Computed values

Re-for-W substitution in amorphous W36Si14N50, mean over sites
functional: PBEsol on r2SCAN geometries
remark: not checked against measurements; a learned potential made the glass; sites were chosen for an easy hop of the host's atom
binding energy to a neighbouring W vacancy (positive if they attract): -0.45 eV

Re-for-W substitution in amorphous W2C, mean over sites
functional: RPBE on r2SCAN geometries
remark: not checked against measurements; a learned potential made the glass; sites were chosen for an easy hop of the host's atom
binding energy to a neighbouring W vacancy (positive if they attract): -0.11 eV
barrier to hop into a neighbouring W vacancy: 0.85 eV
activation energy of the vacancy hop relative to W's own (barrier difference less binding): 0.15 eV